{"compound": "titanium tantalum niobium carbide TiTaNbC3", "space_group": "I4mm, No. 107", "method": "DFT-PBEsol", "atomic volume [Å3/atom]": 10.6}
{"compound": "Co-Ni-Cu compound CoNi2Cu2", "space_group": "R3m, No. 160", "system": "-1% biaxial strain in the (0001) plane", "method": "MACE-MPA-0 (machine-learned potential)", "atomic volume [Å3/atom]": 11.1}
{"compound": "barium copper phosphide BaCuP", "space_group": "P6_3/mmc, No. 194", "method": "SevenNet-l3i5 (machine-learned potential)", "atomic volume [Å3/atom]": 23.8}
{"compound": "titanium dioxide(B)", "method": "rigid-ion Morse (force field)", "remark": "doubtful: it relaxed to a cell whose proportions differ from the given one's by over 8%", "energy per atom referenced to the Pbcn structure [meV atom⁻¹]": 19.56}
{"compound": "ordered AlP0.5As0.5", "space_group": "P3m1, No. 156", "system": "-2% biaxial strain in the (0001) plane", "method": "DFT (r2SCAN)", "atomic volume [Å3/atom]": 21.0}
{"compound": "Ge4SSe2Te", "space_group": "Pm, No. 6", "method": "DFT-PBEsol", "effective mass of electrons [m₀]": 0.23}
{"compound": "copper tin zinc oxide CuSn2ZnO4", "space_group": "P4mm, No. 99", "system": "at 4 GPa", "method": "r²SCAN+rVV10", "density of states within about 0.2 eV of the Fermi energy [states/eV per atom]": 0.200}
{"compound": "gadolinium gold boride GdAu4B", "space_group": "P6/mmm, No. 191", "method": "PBE+U", "lattice parameter a [Å]": 5.802, "unit cell dimension c [Å]": 7.621}
{"compound": "CdS", "space_group": "P63/mmc", "method": "DFT-PBE", "E − EWZ [meV atom⁻¹]": 176.2}
{"compound": "Ta2VC3", "space_group": "Immm", "system": "+1.2% biaxial strain in the (001) plane", "method": "DFT (r2SCAN)", "density of states within about 0.2 eV of the Fermi energy [states/eV per atom]": 0.439, "strain energy [meV atom⁻¹]": 6.307, "average in-plane stress (σxx + σyy)/2 (tensile > 0) [GPa]": 7.864}
{"compound": "HfReS2Se2", "space_group": "P3m1, No. 156", "system": "on the lattice of MoReS2Se2", "method": "DFT-PBE", "density of states within about 0.4 eV of the Fermi energy [states/eV per atom]": 0.737}
{"compound": "CdI2-type ferrous chloride", "method": "vdW-DF", "theoretical bandgap [eV]": 0.00}
{"compound": "rock-salt GaTe", "space_group": "Fm-3m", "method": "optB88-vdW", "density of states within about 0.2 eV of the Fermi energy [states/eV per atom]": 0.452}
{"compound": "zincblende Si0.5Ge0.5", "method": "PET-OMAD-S (machine-learned potential)", "theoretical Vickers hardness (Hv, empirical model) [GPa]": 6.993, "longitudinal sound velocity vl (polycrystalline) [km/s]": 5.922, "speed of sound (shear waves, polycrystal) [km/s]": 3.427, "θD from elastic constants [K]": 409.1}
{"compound": "tantalum tungsten molybdenum selenide Ta2WMoSe8", "space_group": "Pmm2, No. 25", "system": "+2.4% biaxial strain in the (010) plane", "method": "DFT (LDA)", "strain energy [meV atom⁻¹]": 13.97, "average in-plane stress (σxx + σyy)/2 (tensile > 0) [GPa]": 4.517}
{"compound": "ordered Sn0.125Si0.375Ge0.5", "space_group": "Cc, No. 9", "method": "MACE-MPA-0 (machine-learned potential)", "formation energy per atom [eV/atom]": 0.06}
{"compound": "lead magnesium selenide PbMg4Se5", "space_group": "Imm2, No. 44", "system": "on the lattice of PbCd4Se5", "method": "DFT (LDA)", "remark": "doubtful", "orientationally averaged effective hole mass (harmonic average) [m₀]": 3.545}
{"compound": "BaCaHfO6Zr", "space_group": "I-4, No. 82", "system": "-1% biaxial strain in the (100) plane", "method": "DFT-PBEsol", "effective mass of electrons [m₀]": 1.21}
{"compound": "InGa3Sb4", "space_group": "I-42m", "system": "I-42m order", "method": "PET-OMat-S (machine-learned potential)", "formation energy per atom [eV/atom]": -0.12}
{"compound": "InAl5As2Sb4", "space_group": "P3m1", "system": "on the lattice of InGa5As2Sb4", "method": "hybrid DFT (HSE06)", "theoretical lowest direct band-gap energy E_dir [eV]": 1.073}
{"compound": "yttrium scandium aluminum nitride YScAlN3", "space_group": "I4mm, No. 107", "method": "DFT-PBEsol", "theoretical bandgap [eV]": 0.28}
{"compound": "MoRe3S4Te4", "space_group": "R3m, No. 160", "method": "SevenNet-l3i5 (machine-learned potential)", "elastic stiffness constant C44 [GPa]": 14.52}
{"compound": "bismuth manganese iron oxide Bi2MnFeO6", "space_group": "R3, No. 146", "system": "+3% biaxial strain in the (0001) plane", "method": "SevenNet-l3i5 (machine-learned potential)", "atomic volume [Å3/atom]": 13.4}
{"compound": "BaO6SnSrTi", "space_group": "Pmmm, No. 47", "system": "at 5 GPa", "method": "rigid-ion Morse (force field)", "frequency of the lowest Γ-point optical mode (negative values denote imaginary frequencies) [cm-1]": 110.3}